Computed values

Q: What does DFT (PBEsol) give for Ruddlesden-Popper Ca2HfO4 ((001) film at +2% biaxial strain, space group Pbca) (remark: not checked against measurements)?
A: The lowest zone-centre optical mode frequency (28-atom cell, LO–TO splitting neglected) is 64 1/cm and the frequency of the hardest optical Γ mode in the 28-atom cell with no LO-TO correction is 716 1/cm.

Q: What does harmonic transition-state theory on optB88-vdW//rev-vdW-DF2 give for surface decomposition of CH<sub>3</sub>CH(O)CHN(CH<sub>2</sub>)CH<sub>2</sub>* to CH<sub>3</sub>CHCHN(CH<sub>2</sub>)CH<sub>2</sub>* + O* on the Si termination of NiSi<sub>2</sub>(111) (remark: the same calculation in rev-vdW-DF2 missed its lab check on barriers)?
A: The log10(k<sub>f</sub>/s⁻¹) at 200 °C is 3.0, the log10(k<sub>f</sub>/s⁻¹) at 300 °C is 4.9 and the log10(k<sub>f</sub>/s⁻¹) at 400 °C is 6.2.

Q: What does DD-RSH-CAM give for a substitutional H dopant in diamond-cubic Ge (space group #227)?
A: The closest hydrogen–germanium distance, charge state -3 is 1.56 angstrom and the displacement of H from the lattice site in charge state -3 is 1.15 angstrom.

Task: estimate the harmonic transition-state theory on RPBE//rev-vdW-DF2 result for the Langmuir–Hinshelwood step cyclo[CH(O)CH<sub>2</sub>CHCHCHCH](a) + O(a) → cyclo[CCH<sub>2</sub>CH(O)CHCHCH](a) + OH(a) over Mo(110).
Answer: log10 of the forward rate constant in s⁻¹ at 200 °C, per site at unit coverages -2.2, log10 of the forward rate constant in s⁻¹ at 300 °C, per site at unit coverages 0.5, log10 of the forward rate constant in s⁻¹ at 400 °C, per site at unit coverages 2.4 and log10 of the reverse rate constant in s⁻¹ at 300 °C, per site at unit coverages 7.0

Q: What does transition-state theory on HSE06-D3(BJ)//r²SCAN+rVV10 give for the reaction O-[C3H9Si]* + RuCpEt(CO)2 → O-Ru(C5H5)(CO)2* + [C3H9Si]Et (RuCpEt(CO)2 = dicarbonyl(cyclopentadienyl)(ethyl)ruthenium) at a full inhibitor layer of (dimethylamino)trimethylsilane (bound by SiMe3(NMe2) + H* → SiC3H9* + C2H7N; 2.8 per nm²), less one molecule per cell, on a-SiO<sub>2</sub> with a surface OH coverage of 4.1 per nm² (1.45 nm² surface unit cell, gas-phase pressure of 10 Pa) (remark: not checked against measurements; from a constrained structure, not a true saddle; one patch of a glass that a learned potential made; the slab has a lower form; with estimated vibrations)?
A: The log10 of the rate constant from the adsorbed state in s⁻¹ at 250 °C is -37.4.

Task: estimate the HSE06 hybrid DFT result for Sb replacing B in zinc-blende BN (remark: a further charge may be stable).
Answer: most positive stable charge state 2 e and lowest value of q among the stable charge states 0.00 e

Q: What does r2SCAN meta-GGA give for Mn replacing Ga in InGaZnO<sub>4</sub> (space group #10) (no cation disorder, lowest-energy defect geometry at each charge) (remark: not checked against measurements)?
A: The Ω<sub>rel</sub> at q = 0 is 0.5 Å³.

Q: What does HISS give for amorphous indium gallium zinc oxide (In:Ga:Zn = 1:3:6 in atomic ratio) with interstitial oxygen (site relaxing to a peroxide at q = 0, d(O–Ga) = 1.92 Å and d(O–Zn) = 2.23 Å on the first O, d(O–Ga) = 1.92, 1.94 Å on the second) (remark: a learned potential made the glass; not checked against measurements, and a related check on crystals missed; one site in one model)?
A: The transition level (0/-2) below E<sub>c</sub> is 1.63 eV and the transition level (0/-2) above E<sub>v</sub> is 2.01 eV.

Q: What does r2SCAN meta-GGA give for amorphous indium gallium zinc oxide (In:Ga:Zn = 2:1:2 in atomic ratio) with interstitial oxygen (peroxo site, q = 0 geometry: d(O–Ga) = 2.05 Å, d(O–In) = 2.24 Å, d(O′–Ga) = 1.91 Å, d(O′–In) = 2.21 Å) (remark: a learned potential made the glass; not checked against measurements, and a related check on crystals missed; a single hole may be bound too weakly; one site in one model)?
A: The acceptor level (0/-1) below E<sub>c</sub> is 0.50 eV, the double acceptor level (-1/-2) below E<sub>c</sub> is 0.53 eV, the acceptor level (0/-1) above E<sub>v</sub> is 0.79 eV and the double acceptor level (-1/-2) above E<sub>v</sub> is 0.77 eV.

Q: What does PBE0-D3(BJ) on r²SCAN+rVV10 geometries give for one He atom in amorphous phase of Al<sub>2</sub>SiO<sub>5</sub> (remark: not checked against measurements; a learned potential made the glass)?
A: The median activation energy of permeability for 5 model cells (peak of the lowest-barrier path across the glass, gas-phase reference) is 0.92 eV.

Q: What does transition-state theory on ωB97M-V//PBE0-D3(BJ) give for the gas-phase reaction Ir(C5Me5)(cod) + NH3 → Ir(NH2)(cod) + C5Me5H (cod: 1,5-cyclooctadiene) (remark: not checked against measurements; the saddle lies below the separated products; the functionals disagree widely; a species has a lower, rearranged form; the barrier from the reactants' complex may be much higher)?
A: The log10(k<sub>obs</sub>/s⁻¹) under pseudo-first-order conditions, 100 Pa co-reactant, 200 °C is -20.2, the log10(k<sub>obs</sub>/s⁻¹) under pseudo-first-order conditions, 100 Pa co-reactant, 300 °C is -16.5 and the log10(k<sub>obs</sub>/s⁻¹) under pseudo-first-order conditions, 100 Pa co-reactant, 400 °C is -13.8.

Q: What does r²SCAN+rVV10 give for a 180° domain wall on the (110) plane of Pca2_1 ZrO<sub>2</sub> (a twin that exchanges a and b, by the operation (b,-a,-c))?
A: The mean Zr bond length in the bulk-like region of a domain is 2.160 angstrom, the Zr mean bond length (domain wall) is 2.186 angstrom and the mean zirconium bond length at the transition state of the moving domain wall is 2.232 angstrom.

Q: What does r²SCAN+rVV10 give for the reaction N-H* + SiH3(NSi2H6) → N-SiH3* + disilazane (first ligand exchange) on β-Si3N4(0001) with 6.0 NH2 and 6.0 NH per nm² (1.50 nm² cell)?
A: The length of the newly formed Si-N bond in the product is 1.71 angstrom.

Q: What does DFT-LDA give for Gd-Ta co-doped m-ZrO<sub>2</sub> (P21/c), 12.5 cat% Gd and 12.5 cat% Ta (fully relaxed Zr<sub>24</sub>Gd<sub>4</sub>Ta<sub>4</sub>O<sub>64</sub> supercell, one special quasi-random structure) (remark: not checked against measurements)?
A: The relative energy (polar Pca2_1 phase = 0) is -19.0 meV per formula unit.

Task: estimate the transition-state theory on RPBE with PBEsol's prefactor result for a single ruthenium adatom at the Mg-substituted A step (square microfacet) of Ru(0001), Mg in every third edge site (remark: the same calculation in r2SCAN+rVV10 missed its lab check on barriers; the adatom is metastable, as it's lower once it enters or rearranges the surface; the added element's arrangement is assumed).
Answer: downhill hop rate across the step edge, per path, 25 °C 0.027 s⁻¹, downhill hop rate across the step edge, per path, 100 °C 19 s⁻¹, downhill hop rate across the step edge, per path, 250 °C 34000 s⁻¹ and downhill hop rate across the step edge, per path, 400 °C 2.2e+06 s⁻¹

Task: estimate the r²SCAN+rVV10 result for the reaction Cl* + H* → HCl(g) (recombinative desorption) at an atom of a step's edge and a top atom bonded to it (Si-Cl and C-H) on otherwise H-covered 4H-SiC(000-1) with bilayer steps (2.62 nm² cell) (remark: the saddle may be that of another motion).
Answer: ΔZPE‡ -0.14 eV

Q: What does scalar-relativistic r²SCAN give for a free pair of neutral palladium and tin atoms (screened-to-unscreened ratio of the internuclear potential, for the lowest state found) (remark: not checked against measurements)?
A: The Coulomb screening function at an internuclear distance of 1.4 Å is 0.00184, the Coulomb screening function at an internuclear distance of 1.5 Å is 0.00121, the Coulomb screening function at an internuclear distance of 1.6 Å is 0.000761, the Coulomb screening function at an internuclear distance of 1.8 Å is 0.000213, the Coulomb screening function at an internuclear distance of 2 Å is -5.05e-05 and the Coulomb screening function at an internuclear distance of 2.2 Å is -0.000165.

Q: What does ωB97M-V//ωB97X-D3(BJ) give for the WCl<sub>2</sub>Br + Cl channel of gas-phase WCl<sub>3</sub>Br dissociation (remark: not checked against measurements)?
A: The bond cleavage energy at 0 K is 3.82 eV.

Task: estimate the optB88-vdW//rev-vdW-DF2 result for OH* → H* + O* on Al/Ir-terminated IrAl(110) (remark: not checked against measurements).
Answer: ΔE<sub>r</sub> (each adsorbed species calculated separately) -0.44 eV

Task: estimate the ωB97X-D3(BJ) result for gaseous Mo(CO)(PF3)⁺ (sextet, cation of: carbonyl(trifluorophosphine)molybdenum) (remark: a ground state's spin is unsure).
Answer: Hirshfeld charge q(Mo) 0.51 e, sum of Hirshfeld atomic charges over the CO ligand 0.20 e, Hirshfeld (stockholder) charge on the trifluorophosphane ligand 0.29 e, Hirshfeld spin on Mo 4.63, unpaired spin population on the carbon monoxide ligand from Hirshfeld analysis 0.20 and Hirshfeld spin population on the trifluorophosphine ligand 0.18

Q: What does scalar-relativistic CCSD(T) give for an isolated pair of neutral Lu and Ir atoms (lowest electronic state found, head-on collision, by centre-of-mass energy) (remark: not checked against measurements; lacks spin-orbit coupling, which matters here)?
A: The apsis of the collision at 1 eV is 1.726 angstrom and the apsis of the collision at 3 eV is 1.680 angstrom.

Task: estimate the r²SCAN+rVV10 result for tetragonal (P42/nmc) Hf<sub>0.5</sub>Zr<sub>0.5</sub>O<sub>2</sub> co-doped with Al on 3.12% and Y on 3.12% of the cation sites, with compensating vacancies on 1.56% of the O sites (fully relaxed Hf<sub>15</sub>Zr<sub>15</sub>AlYO<sub>63</sub> supercell, one special quasi-random structure) (remark: not checked against measurements).
Answer: computed band-gap energy (counting any defect levels) 4.61 eV

Task: estimate the ωB97M-V//ωB97X-D3(BJ) result for the gas-phase dissociative electron attachment e⁻ + SiH3(Me-amd) → SiH2(Me-amd) + H⁻ (Me-amd: N,N'-dimethylacetamidinato) (remark: not checked against measurements).
Answer: thermodynamic threshold (T = 0 K) 3.15 eV

Task: estimate the ωB97M-V//ωB97X-D3(BJ) result for gaseous CHClI2 (name: chlorodiiodomethane).
Answer: C 2p weight in the excess-electron MO of the fragmented anion 69 %, Cl 3p weight in the excess-electron MO of the fragmented anion 13 %, I 5p weight in the excess-electron MO of the fragmented anion 11 %, excess-electron orbital weight outside the occupied shells of the isolated atoms (dissociated anion) 5 % and RMS radius of the excess-electron orbital in the fragmented anion 1.6 angstrom